DFT results

| Formula | Symmetry | Theory | Result |
|---|---|---|---|
| YSc2InN4 | C2/m | DFT (PBEsol) | mean bond length at the Sc site for 6-fold coordination 2.259 Å |
| monoclinic NbTaSc2O8 | P2 | DFT (PBEsol) | mean bond length at the Sc site for 6-fold coordination 2.112 Å |
| Ca2Sc3Se6 | C2/m | r2SCAN meta-GGA | mean bond length at the Sc site for 6-fold coordination 2.736 Å |
| monoclinic Y2Sc2GeBiTe2 | P2/m | r2SCAN meta-GGA | mean bond length at the Sc site for 6-fold coordination 3.022 Å; mean bond length at the Y site for 6-fold coordination 3.014 Å |